First-principles data

adsorbate-free Mo(110), N atom (in C2H6NSi; bonded to 2 C and Si) of reacted SiH3(NMe2) (split into C2H6NSi (on Mo) and 3 × H (on Mo)), 0.89 nm⁻² coverage by RPBE ΔSCF on r2SCAN+rVV10 geometries (remark: its lab check passed, but had no case like this; other products may be lower) → N 1s core-level binding energy (CLBE, Fermi-level reference, aligned to one measured peak) 398.38 eV
the reaction N2H4* → 2 NH2* on Rh(211) precovered with 1.7 (EtCp) per nm², 1.78 nm² cell by harmonic transition-state theory on RPBE//rev-vdW-DF2 → log10 k_fwd (s⁻¹) at 200 °C 12.3, log10 k_fwd (s⁻¹) at 300 °C 12.5, log10 k_fwd (s⁻¹) at 400 °C 12.6, common logarithm of the rate constant of the back reaction in s⁻¹ per site, at 300 °C and unit coverages -8.4
AlN(10-10) surface with every top-layer Al capped by one NH2 and every top-layer N capped by one H, reaction N-AlCl2* + N2H4 → N-AlCl(NHNH2)* + HCl (co-reactant's ligand exchange; following N-H* + AlCl3 → N-AlCl2* + HCl; the grafted Al is bonded to one N and two NH2 of the surface), surface cell area 0.93 nm² by RPBE//r2SCAN+rVV10 (remark: r2SCAN+rVV10 missed its lab check on barriers; a higher saddle may lie on the way) → energy barrier from a local minimum to a saddle point, largest along the path 1.00 eV, apparent activation energy (TS relative to the separated reactants) 1.01 eV
near-interface V_O, amorphous SiO2 on 1L MoS2, 3.2 Å into the amorphous SiO2 from interface 1, total charge +1, reaction: Si-H-Si → Si-Si + H on a nearby anion by r2SCAN+rVV10 + transition-state theory with a kT/h prefactor (remark: one path at one site in one model; the products have a lower arrangement; not checked against measurements) → log10(k_rev/s⁻¹) with zero-point energy correction at 125 °C -6.8, log10(k_rev/s⁻¹) with zero-point energy correction at 400 °C 1.5
single Al atom adsorbed on the Au(111) surface at a biaxial tensile strain of 1.5% by transition-state theory on r2SCAN+rVV10 (remark: not checked against measurements; the adatom is metastable, as it's lower once it enters or rearranges the surface; the prefactor is assumed, and may be tenfold off; only a scale, as the barrier is under 3 kT) → single-path rate of place exchange between adatom and surface atom at 400 °C 3e+11 s⁻¹
WO3 (space group P21/c, No. 14), Ni interstitial by r2SCAN (remark: a lower state may be missing; this charge state isn't settled) → on-site magnetic moment of Ni in the +3 charge state, integrated over the PAW sphere 0.75 μ_B, on-site magnetic moment of Ni in the +2 charge state, integrated over the PAW sphere 1.66 μ_B, on-site magnetic moment of Ni in the 0 charge state, integrated over the PAW sphere 1.64 μ_B
amorphous In-Ga-Zn oxide (In:Ga:Zn = 1:3:6), Ga atom (with a share of the trapped electrons; neighbours O at 1.88, 1.94, 1.98 and 2.15 Å; nearest metal In at 2.59 Å; 2.0 Å from the defect) at an O vacancy holding one H (charge -1; as H on metal; the missing O was bonded to 1 In, 1 Ga and 2 Zn; nearest metals Zn at 1.9 Å, Zn at 2.0 Å, Ga at 2.0 Å, In at 2.2 Å and Zn at 2.8 Å) by r2SCAN (remark: such values missed their lab check; a learned potential made the glass; it may ionize in a larger cell; metals trap two of the electrons, and in HSE06 such forms are almost never as stable as charge +1) → ⁷¹Ga quadrupole coupling C_Q (eQV_zz/h) -11.1 MHz, quadrupolar asymmetry parameter ηQ 0.53
3R-MoS2 (space group R3m, No. 160), Br at the S position, at the 3a Wyckoff position with 3 Mo nearest neighbours, average distance 2.40 Å by DD-RSH-CAM (remark: this method missed its lab check) → ε(0/+1) − Ev 0.85 eV, Ec − ε(0/+1) 0.47 eV
clean rutile SnO2 (110) surface, ordered monolayer of the carboxylic acid C13H26O2 (R-COOH → RCOO* + H*, R = dodecyl, H* on a surface anion), surface density 3.11 molecules per nm², 2 in each cell by r2SCAN+rVV10 on rev-vdW-DF2 geometries (remark: not checked against measurements; sensitive to the slab's thickness) → grafting energy per molecule from the vapour onto the ungrafted surface (favourable when negative) -3.56 eV
the reactant complex of the gas-phase ligand exchange Hf(CH3)3Cl + Al(CH3)3 → Hf(CH3)4 + Al(CH3)2Cl, singlet by PW6B95-D3(BJ)//ωB97X-D3(BJ) (remark: not checked against measurements) → enthalpy change from the free reactants at 298 K -77.6 kJ mol⁻¹
indium zinc oxide (amorphous, 1 In per 5 Zn), O atom (bonded to 5 Zn; 3.41 Å from the defect) at an O vacancy with one H 2.3 Å away (charge -1; as H on metal; the missing O was bonded to 1 In and 4 Zn; the metals nearest to the vacant site are Zn at 1.5 Å, Zn at 1.7 Å, Zn at 2.0 Å, Zn at 2.4 Å and In at 2.4 Å) by HSE06 on r2SCAN geometries (remark: such values missed their lab check; a learned potential made the glass; it may ionize in a larger cell; metals trap two of the electrons, and in HSE06 such forms are almost never as stable as charge +1) → electric quadrupole coupling constant C_Q of the O-17 nucleus -0.96 MHz
amorphous Si3N4 with surface NH2 (4.3 nm⁻²) and NH (4.3 nm⁻²), band of the antisymmetric N-H stretch of NH2 bonded to Si (the lower in wavenumber of 2 such; one mode per cell) at the reacting site before the step N-H* + HfCl4 → N-HfCl3* + HCl, 1.2 nm² supercell by rev-vdW-DF2 (remark: not checked against measurements; one small patch, and a learned potential made the glass) → IR band intensity per simulation cell (electric field along the surface normal) 0.6 km/mol
amorphous 1:4:1 indium-gallium-zinc oxide, O atom (neighbours Ga at 1.84 Å (which has 3 O), Ga at 2.11 Å (4 O), Ga at 2.16 Å (6 O), Ga at 2.19 Å (5 O); 2.23 Å from the defect) at an O vacancy holding one H (charge -1; as H on metal; the missing O was bonded to 1 In and 3 Ga; nearest metals Ga at 1.8 Å, Ga at 2.0 Å, In at 2.5 Å, Ga at 2.5 Å and Ga at 3.1 Å) by r2SCAN (remark: not checked against measurements; a learned potential made the glass; metals trap two of the electrons, and in HSE06 such forms are almost never as stable as charge +1; without the cell's charged background, about 0.2 eV higher per unit of positive charge; with the core hole its sign may differ) → O 1s XPS binding energy shift (initial-state approximation) referenced to the mean of all O sites in the defect-free film -0.28 eV, O 1s binding energy shift in the initial-state approximation, relative to the same atom without the defect -0.79 eV
reaction Al(Cp)* → Al* + (Cp)* on Al/Cu-terminated θ-CuAl2(101) by harmonic transition-state theory on optB88-vdW//rev-vdW-DF2 (remark: the same calculation in rev-vdW-DF2 missed its lab check on barriers) → log10 k_fwd (s⁻¹) at 200 °C 7.1, log10 k_fwd (s⁻¹) at 300 °C 8.0, log10 k_fwd (s⁻¹) at 400 °C 8.6, common logarithm of the rate constant of the back reaction in s⁻¹ per site, at 300 °C and unit coverages 9.6, log10 of the reactive sticking coefficient at 300 °C 0.0
amorphous In-Ga-Zn oxide (In:Ga:Zn = 5:1:3), 40 In atoms, defect-free, quenched sample 5 by LAK on r2SCAN geometries (remark: such values missed their lab check, which had only other elements; a learned potential made the glass) → mean absolute C_Q(¹¹⁵In) (all sites) 204 MHz, average absolute ¹¹⁵In NQCC (C_Q) across the 19 sites bonded to 5 O atoms 239 MHz, average absolute ¹¹⁵In NQCC (C_Q) across the 19 sites bonded to 6 O atoms 173 MHz
indium zinc oxide (amorphous, 5 In per 1 Zn), O atom (neighbours In at 2.05 Å (which has 5 O), In at 2.08 Å (5 O), In at 2.09 Å (5 O)), quenched structure 4, no defects, broadening of 1 eV, energy axis shifted so the ZnO peak matches experiment by LAK with a full core hole on r2SCAN geometries (remark: such values missed their lab check; a learned potential made the glass) → onset energy of the oxygen K-edge NEXAFS spectrum at the 0.25 Mb level 531.41 eV, centre of gravity of the oxygen K-edge X-ray absorption spectrum over 528–548 eV 538.12 eV, O K-edge XAS peak position (1st of 2 peaks) 532.7 eV, E_peak (O K-edge XAS, 2nd of 2 peaks) 535.8 eV
AlCo (space group Pm-3m, No. 221), O atoms randomly occupying interstitial sites, defect-to-lattice-site ratio 11.8:100, initial spin moments aligned parallel by r2SCAN on PBEsol geometries (remark: the interstitials may not be on their most stable site; not fully relaxed; this functional tends to overestimate metals' moments) → DOS at EF 0.30 states/(eV atom)
amorphous In-Ga-Zn oxide (In:Ga:Zn = 3:1:1), O atom (bonded to 4 In; 2.91 Å from the defect) at an O vacancy with one H 3.9 Å away (charge +1; as H on metal; the missing O was bonded to 1 In and 3 Zn; the metals nearest to the vacant site are Zn at 2.0 Å, Zn at 2.1 Å, Zn at 2.4 Å, In at 2.5 Å and In at 3.0 Å) by LAK on r2SCAN geometries (remark: such values missed their lab check; a learned potential made the glass) → electric quadrupole coupling constant C_Q of the O-17 nucleus 2.97 MHz
porous organosilicate glass (SiCOH) with two methyl groups to three Si (modelled as Si27C18O45H54), reaction Si-O + H2S → Si-SH + H-O of one molecule with one Si-O bond, at one 1.61 Å bond picked as typical, with the attacked Si bonded to 4 O, and the leaving O to 2 Si at an angle of 149° to the bond by PBE0-D3(BJ) on r2SCAN+rVV10 geometries (remark: the same calculation in r2SCAN+rVV10 missed its lab check on reaction energies; the glass is a bond-switching model) → ΔrE relative to the infinitely separated molecule and glass, negative if exoergic 0.97 eV
HfO2 (space group Pca21), interstitial K by HSE06 (remark: this charge state isn't settled) → d_min(K–O), q = -5 2.22 Å
Ti(CH3)2Cp2 adsorbed on Si-terminated C54-TiSi2(111) precovered with 8.8 Cl per nm², 1.82 nm² surface supercell by optB88-vdW//rev-vdW-DF2 (remark: the same calculation in rev-vdW-DF2 missed its lab check on clean surfaces; the surface itself rearranges; the layer rearranges into a lower form than its reference; may include a further rebuilding of the surface) → adsorbate binding energy (negative = attractive) -0.98 eV
Pca2_1 HfO2:Sr with 3.12% Sr on the cation sublattice and 1.56% compensating plus 1.56% uncompensated V_O on the O sublattice, zero stress, one Hf31SrO62 special quasirandom structure (SQS) by HSE06 (remark: not checked against measurements) → bulk modulus (Voigt–Reuss–Hill average) 206 GPa, shear modulus (Voigt–Reuss–Hill average) 108 GPa
non-crystalline Ta2O5, reaction Ta-O + CH3OH → Ta-OCH3 + H-O of one molecule with one Ta-O bond, at a typical Ta–O–Ta linkage of 145°, breaking bond 1.84 Å, target Ta bonded to 6 O, leaving O to 2 Ta by r2SCAN on r2SCAN+rVV10 geometries (remark: barely checked against measurements; a learned potential made the glass; other bonds change too; probably about 0.2 eV too low, to judge by coupled cluster on molecules; the search is unsure in glasses with a metal; includes the molecule's move from another atom, where it may react more easily; the attacked bond doesn't fully break; a higher saddle may lie on the way; the search may have missed a lower form) → barrier height from the molecule's lowest-energy configuration adjacent to the bond 1.36 eV
rutile TiO2 (space group P42/mnm), W on Ti's site, charge 0, spin 1, about Cs symmetry, nucleus: Ti with 6 O at 1.99 to 2.06 Å, with the most spin by r2SCAN on HSE06 geometries (remark: hardly checked against measurements for such a metal; the orbital term is left out, and may be large; in a test radical the isotropic part was over 25% off the all-electron value) → dipolar hyperfine constant T for ⁴⁷Ti (A∥ = a_iso + 2T) 4.43 MHz
Gd-substituted polar orthorhombic HfO2 with Gd on 6.25% of cation sites and 1.56% of the O sites vacant to compensate it, epitaxially strained to the (001) plane of the polar phase at +3% biaxial strain, in its own lowest-energy orientation, single Hf30Gd2O63 SQS by HSE06 on r2SCAN+rVV10 geometries (remark: not checked against measurements) → relative energy (polar Pca2_1 film = 0) -22.9 meV per formula unit
Ta dissolved interstitially in amorphous silicon nitride SiN:H with 20% H, defect charge +3, EF at mid-gap, mean over cells (lowest-energy site in each) by r2SCAN (remark: not checked against measurements; the glass is a bond-switching model; the glass settled further in some cells) → solution energy referenced to bulk Ta 4.99 eV, solution energy relative to a free tantalum atom -2.93 eV
the transition state of the gas-phase ligand exchange Al(C2H5)3 + SiCl(CH3)3 → Al(C2H5)2Cl + Si(CH2CH3)(CH3)3, singlet path by ωB97X-D3(BJ) → imaginary frequency magnitude 213 1/cm, Al–Si distance for the extra bond between the two reactants 2.90 Å, Mayer bond index of the additional Al–Si bond joining the two reactants 0.12, Hirshfeld partial charge summed over the first reactant's atoms -0.12 e
CH3-terminated Si(111) (one CH3 per surface Si atom), O atom (in HO2Ru; bonded to Ru, and to 2 Si of the surface) of reacted RuO4 (split into HORu (with H from the slab, on C) and 3 × O (on Si)), 0.87 nm⁻² coverage by HSE06 ΔSCF on r2SCAN+rVV10 geometries (remark: its lab check passed, but had no case like this; other products may be lower) → binding energy Eb of the oxygen 1s level with respect to the vacuum level of the surface without adsorbates (calibrated to one measured line) 535.81 eV
amorphous 2:3:1 indium-gallium-zinc oxide, O atom (neighbours Ga at 1.88 Å (which has 4 O), In at 2.05 Å (5 O), In at 2.36 Å (7 O), In at 2.44 Å (6 O); 2.31 Å from the defect) at an O vacancy (charge +2; the missing O was bonded to 3 In and 1 Ga; nearest metals In at 2.4 Å, In at 2.4 Å, In at 2.5 Å, Ga at 2.6 Å and Ga at 2.6 Å), broadened by 1 eV, energy scale aligned to the experimental peak of ZnO by r2SCAN with half a core hole (remark: such values missed their lab check; a learned potential made the glass; includes a lasting rearrangement of the glass) → onset energy of the oxygen K-edge NEXAFS spectrum at the 0.25 Mb level 531.76 eV, centre of gravity of the oxygen K-edge X-ray absorption spectrum over 528–548 eV 538.58 eV, O K-edge XAS peak position (1st of 4 peaks) 533.6 eV, E_peak (O K-edge XAS, 2nd of 4 peaks) 536.4 eV, O K-edge XANES peak position (peak 3 of 4) 539.1 eV, energy of the 4th of 4 peaks in the oxygen K-edge X-ray absorption spectrum 543.3 eV
amorphous In-Ga oxide (In:Ga = 1:2), O atom (bonded to 3 Ga; 2.48 Å from the defect) at an O vacancy holding one H (charge -1; as H on metal; the missing O was bonded to 3 Ga; nearest metals Ga at 1.9 Å, Ga at 2.2 Å, Ga at 2.5 Å, Ga at 2.5 Å and Ga at 2.9 Å) by LAK on r2SCAN geometries (remark: such values missed their lab check; a learned potential made the glass; metals trap two of the electrons, and in HSE06 such forms are almost never as stable as charge +1; includes a lasting rearrangement of the glass) → electric quadrupole coupling constant C_Q of the O-17 nucleus 5.71 MHz
amorphous In-Zn oxide (In:Zn = 2:1), In atom (neighbours O at 2.09, 2.16, 2.19, 2.23 and 2.32 Å; H at 1.87 Å; nearest metal In at 3.00 Å; 1.87 Å from the defect) at interstitial H (charge -1; as H on metal; nearest metals In at 1.9 Å, In at 1.9 Å, In at 2.5 Å, In at 3.1 Å and In at 3.4 Å) by HSE06 ΔSCF on r2SCAN geometries (remark: not checked against measurements; a learned potential made the glass; the structure isn't a minimum in HSE06; usually not the lowest form at this charge; includes a lasting rearrangement of the glass; without the cell's charged background, about 0.2 eV higher per unit of positive charge) → XPS chemical shift ΔEb of the In 3d level relative to its mean in the defect-free film -0.03 eV
the gas-phase dissociative electron attachment e⁻ + TeCl(NiPr2) → TeCl + NiPr2⁻ by B2GP-PLYP-D3(BJ)//ωB97X-D3(BJ) (remark: not checked against measurements) → thermochemical threshold Eth(0 K) 1.32 eV